Calculated properties

Formula & Symmetry & System & Theory & Remark & Result \\
\hline
orthorhombic FeGeSi & Fmmm & - & DFT (PBEsol) & - & density of states within about 0.4 eV of the Fermi level 0.465 states/eV per atom; largest spin moment on one atom 1.106 μB \\
rhombohedral IrAl$_{5}$ & R-3c & - & DFT (PBE) & - & density of states within about 0.4 eV of the Fermi level 0.409 states/eV per atom \\
trigonal In$_{2}$Al$_{4}$As$_{4}$BiP & P3m1 & under 6 GPa & PBEsol+D3(BJ) & - & density of states within about 0.4 eV of the Fermi level 0.138 states/eV per atom \\
tetragonal NbP$_{4}$ & P4/mmm & - & r2SCAN meta-GGA & - & density of states within about 0.4 eV of the Fermi level 0.369 states/eV per atom; highest zone-centre vibration of the computed cell 466.9 cm⁻¹ \\
hexagonal ordered W$_{0.5}$Mo$_{0.5}$N & P6$_{3}$/mmc & - & optB88-vdW & - & density of states within about 0.4 eV of the Fermi level 0.388 states/eV per atom \\
orthorhombic ThCoGa$_{4}$ & Cmcm & -4.5% uniaxial deformation along [001] & AM05 & doubtful: the k-mesh, or the interpolation on it, may be too coarse & density of states within about 0.4 eV of the Fermi level 0.412 states/eV per atom \\
trigonal TaMo$_{2}$N$_{3}$ & P-3m1 & - & DFT (PBEsol) & - & density of states within about 0.4 eV of the Fermi level 0.416 states/eV per atom \\
alpha-pentatantalum trisilicide & - & (001) biaxial strain, ε = +0.8% & DFT (PBEsol) & - & density of states within about 0.4 eV of the Fermi level 0.368 states/eV per atom; energy relative to the unstrained cell 2.675 meV/atom; mean in-plane stress, positive in tension 3.422 GPa \\
Li2Mn3GaO8 & R-3m & +0.75% shear strain between [11-20] and [0001] & r2SCAN meta-GGA & - & density of states within about 0.4 eV of the Fermi level 0.215 states/eV per atom; spin polarisation near the Fermi level -64.30 %; largest spin moment on one atom 2.565 μB; energy relative to the unstrained cell 0.139 meV/atom; shear stress 0.522 GPa \\
orthorhombic PdPt$_{2}$Se$_{3}$ & Cmc2$_{1}$ & - & DFT (PBE) & - & density of states within about 0.4 eV of the Fermi level 0.564 states/eV per atom \\
trigonal AuCoSn$_{2}$ & P3m1 & biaxially strained by +1.5% in the (0001) plane, cell otherwise fixed & DFT (PBEsol) & - & density of states within about 0.4 eV of the Fermi level 0.702 states/eV per atom; energy relative to the unstrained cell 6.426 meV/atom; mean in-plane stress, positive in tension 3.515 GPa \\
NiIn$_{2}$O$_{4}$ spinel & - & - & DFT (PBEsol) & - & density of states within about 0.4 eV of the Fermi level 0.448 states/eV per atom; spin polarisation near the Fermi level -99.00 %; largest spin moment on one atom 1.557 μB \\
trigonal Li$_{13}$Sn$_{5}$ & P-3m1 & under 3 GPa & AM05 & - & density of states within about 0.4 eV of the Fermi level 0.178 states/eV per atom \\
HfRuN & Pm & on the lattice of HfZrN & DFT-LDA & doubtful: a control may not isolate what it is meant to, or may not be quite as described & density of states within about 0.4 eV of the Fermi level 0.589 states/eV per atom \\
Ruddlesden–Popper bilayer strontium ruthenate & I4/mmm & - & SCAN & - & density of states within about 0.4 eV of the Fermi level 0.232 states/eV per atom; spin polarisation near the Fermi level -79.14 %; largest spin moment on one atom 1.323 μB \\
monoclinic ordered SnTe$_{1.5}$S$_{0.5}$ & Cm & (010) biaxial strain, ε = -3% & rev-vdW-DF2 & - & density of states within about 0.4 eV of the Fermi level 0.552 states/eV per atom; energy relative to the unstrained cell 7.533 meV/atom; mean in-plane stress, positive in tension -1.190 GPa \\